[r2SCAN] zirconium disilicide (ZrSi2) (space group Cmcm), B diffusing interstitially, resting state: B_Si + kicked-out Si (remark: not checked against measurements; an unconverged hop may be higher): migration energy for three-dimensional diffusion excluding zero-point energy = 1.24 eV, activation barrier for 3D migration including zero-point vibrational energy = 1.25 eV
[optB88-vdW on rev-vdW-DF2 geometries] bare Ni(111), ordered monolayer of the phosphonic acid C12H24F3O3P (R-PO(OH)2 → RPO3H* + ½ H2, R = 12,12,12-trifluorododecyl), 4.81 molecules per nm², 1 per cell (remark: not checked against measurements; uncertain by about 0.2 μB): coating-induced spin moment change of the ferromagnetic slab = 0.2 μB per molecule
[rev-vdW-DF2] Rh(111) with no preadsorbed species, band of the antisymmetric Ti-Cl stretch of Cl bonded to Rh and Ti (one mode per cell) at the reacting site after the step TiCl3* → TiCl2* + Cl* (earlier: TiCl4 dissociates at its bond to Cl), in-plane cell area of 1.0 nm² (remark: not checked against measurements; the product may have lower forms): IR intensity per cell from the dynamic dipole normal to the surface = 0.0 km/mol
[DD-RSH-CAM] Zn4SeS3 (space group P-43m), P substituting for S, chemically ordered alloy (remark: a charge may not be stable; this method missed its lab check): (+3/+2) level relative to the valence band maximum = 0.12 eV, (+3/+2) level's depth below the conduction band minimum = 3.59 eV